Task: estimate the PET-OMat-S (machine-learned potential) result for FeTaO2Te2 in P2/m, #10.
Answer: elastic-constant Debye temperature TD 254.7 K

Task: estimate the GFN1-xTB (tight binding) result for In5P3As2 in I-4m2, #119.
Answer: V/N 27.1 A^3/atom